Calculated properties

With DFT-PBEsol, we obtain for a neutral vacancy on the N sublattice (site 1 of 3) in W5VN6 (space group P-6m2) (48-atom simulation cell) a density of states within about 0.4 eV of the Fermi level of 0.436 states/eV per atom.
With TM, we obtain for InCu2Pd (space group P4/mmm) a density of states within about 0.4 eV of the Fermi level of 0.369 states/eV per atom.
With DFT-HSE06, we obtain for Cu substituting for Co in CoPtO4 (space group I41md) (1 in 4) a density of states within about 0.4 eV of the Fermi level of 0.087 states/eV per atom, a spin polarisation near the Fermi level of -94.17 %, a net spin moment of the cell of 10 μB and a largest spin moment on one atom of 3.113 μB.
Calculations on a neutral vacancy on the Rb sublattice in NbNaRb2OF5 (space group I4mm) (30-atom simulation cell) with DFT-HSE06 (remark: doubtful: the average over energy may be far from the value at the Fermi level itself, and can even change the other way) yield a density of states within about 0.4 eV of the Fermi level of 0.286 states/eV per atom.
Calculations on a neutral C interstitial in Cr5B2Ge (space group I4/mcm) (32-atom cell) with DFT (LDA) yield a density of states within about 0.4 eV of the Fermi level of 0.998 states/eV per atom.
Calculations on Ge2SbTe2Se (space group Pm) with HISS+SOC yield a density of states within about 0.4 eV of the Fermi level of 0.184 states/eV per atom.
Calculations on a neutral H interstitial defect in ordered BaIn3.5Al0.5 (space group P-4m2) (40-atom simulation cell) with DFT-r2SCAN yield a density of states within about 0.4 eV of the Fermi level of 0.256 states/eV per atom.
With r2SCAN+D3(BJ)-ATM, we obtain for Hf3Ge2 (space group P4/mbm) a density of states within about 0.4 eV of the Fermi level of 0.604 states/eV per atom.